First-principles data

compound  space group  case  functional  result
C10H10Br4I2N2O2U  P-1  -  r2SCAN+rVV10  5f orbital population per U atom (occupied states) 2.8; uranium 5f band centre (filled states only, valence band top at zero) -1.82 eV; 2p orbital population per C atom (occupied states) 2.7; carbon 2p band centre (filled states only, valence band top at zero) -5.14 eV; 2p orbital population per O atom (occupied states) 4.3; oxygen 2p band centre (filled states only, valence band top at zero) -2.92 eV
sodium tetraiodoindate (NaInI4)  P21/c  -  r2SCAN+rVV10  C11 21.1 GPa; C12 5.8 GPa; C13 6.7 GPa; C22 14.8 GPa; C23 6.0 GPa; C33 18.4 GPa
BaPt2ZnAl  I-4m2  -  r²SCAN  Ba 5d partial density of states at the Fermi level per eV per Ba atom 0.43; Pt 5d partial density of states at the Fermi level per eV per Pt atom 0.22; Zn 3d partial density of states at the Fermi level per eV per Zn atom 0.007; Al 3p partial density of states at the Fermi level per eV per Al atom 0.59
GaPbNaF6  P312  -  r2SCAN shifted to the HSE06 gap  refractive index in the long-wavelength limit 1.55; electronic part of the relative permittivity (ε_el) 2.39; refractive index n (λ = 589 nm) 1.56; optical anisotropy Δn in the long-wavelength limit 0.000; optical anisotropy Δn (589 nm) 0.001; ν_d 48
Y6C2ON2  C2/m  -  r²SCAN  2p orbital population per N atom (occupied states) 4.2; centre of gravity of the occupied N 2p states with respect to the Fermi energy -3.02 eV
BeCeRbSe3  P21/m  -  r2SCAN+rVV10  conduction-band density-of-states effective mass 16 m_0; N_C (300 K) 1.6e+21 cm⁻³; CB1–CB2 separation within the CBM spin channel 0.00 eV; energy of the opposite-spin conduction band minimum above the CBM 0.19 eV; effective mass (holes) 44 m_0; valence band DOS mass 17 m_0
V2Pt9In  P4/mmm  -  r²SCAN  average volume of vanadium atoms by Bader partitioning 9.1 Å³; average volume of platinum atoms by Bader partitioning 16.9 Å³; average volume of indium atoms by Bader partitioning 13.0 Å³
OsCr2TlO8  Cmmm  -  r2SCAN+U  Tl 6s partial density of states at the Fermi level per eV per Tl atom 0.052; Tl 6p partial density of states at the Fermi level per eV per Tl atom 0.036; Cr 3d partial density of states at the Fermi level per eV per Cr atom 0.25; Os 5d partial density of states at the Fermi level per eV per Os atom 1.32; O 2p partial density of states at the Fermi level per eV per O atom 0.20
Sr2PdAu3Sn4  P-4m2  119Sn Mössbauer spectrum  r²SCAN  mean isomer shift δ with respect to CaSnO3 or SnO2 1.99 mm/s
Y2MnGa10  I4/mmm  -  r²SCAN  nearest-neighbour Ga–Ga distance 2.40 Å; shortest Mn–Ga distance 2.54 Å; shortest Y–Ga distance 3.08 Å
antiperovskite NiFe3N  -  -  r²SCAN  Fermi-level density of states 0.73 per eV per atom
Cd2SrCs3Cl9  P-3m1  -  r2SCAN+rVV10  distance to the convex hull 13 meV/atom; atomisation energy per atom 3.39 eV/atom; density 3.73 g/cm3
Pd4Au3Sb  I4/mmm  -  r²SCAN  mean Bader charge on palladium atoms -0.04 e; mean Bader charge on gold atoms -0.17 e; mean Bader charge on antimony atoms 0.68 e
NiLa6Ge2  P-62m  -  r²SCAN  L* (CIELAB colour) 78; redness (a*) 1; yellowness (b*) -1; C* value in CIELAB color space 2
Sr3Ag7Ga2  R-3m  -  r²SCAN  Sr 4d partial density of states at the Fermi level per eV per Sr atom 0.88; Ag 4d partial density of states at the Fermi level per eV per Ag atom 0.063; Ga 4s partial density of states at the Fermi level per eV per Ga atom 0.092; Ga 4p partial density of states at the Fermi level per eV per Ga atom 0.51
Nb2TiHfC4  P2/m  -  r²SCAN  L* (CIELAB colour) 65; redness (a*) 1; yellowness (b*) -10; C* value in CIELAB color space 10
IrNi2YB  P4/mmm  -  r²SCAN  boron electric field gradient (V_zz) -0.64 ×10²¹ V/m²; B quadrupolar asymmetry parameter η_Q 0.00; magnitude of C_Q(B) 0.626 MHz; max. NQR freq. (B) 0.313 MHz
In2SiF8  C2/m  -  r2SCAN+rVV10  density 4.30 g/cm3
Li6NaRbSi2O8  C2/m  -  r²SCAN  hole eff. mass (c direction) 4.1 m_0; b-axis hole effective mass 11 m_0; effective mass of holes normal to the (100) plane 20 m_0
Rh3NiLa2Sb4  P-4m2  -  r²SCAN  imaginary part of the interband dielectric function at 0.5 eV 59; imaginary part of the interband dielectric function at 0.75 eV 32; imaginary part of the interband dielectric function at 1 eV 24; imaginary part of the interband dielectric function at 1.25 eV 19; imaginary part of the interband dielectric function at 1.5 eV 14; imaginary part of the interband dielectric function at 2 eV 13
Ga8FeY2  P4/mmm  -  r²SCAN  worst-axis ρ_0λ 23.1 ×10⁻¹⁶ Ω m²
ZnCuMn4N2  Amm2  -  r²SCAN  magnitude of C_Q(Zn) 14.7 MHz; max. NQR freq. (Zn) 4.40 MHz; nitrogen electric field gradient (V_zz) 1.33 ×10²¹ V/m²; N quadrupolar asymmetry parameter η_Q 0.16; magnitude of C_Q(N) 0.657 MHz; max. NQR freq. (N) 0.519 MHz
K4TlPu3O12  Fmmm  -  r²SCAN  a-axis hole mass m_h,a 2.8 m_0
MnPd12Cu6  R-3  -  r²SCAN  mean Bader charge on manganese atoms 0.98 e; mean Bader charge on palladium atoms -0.21 e; mean Bader charge on copper atoms 0.25 e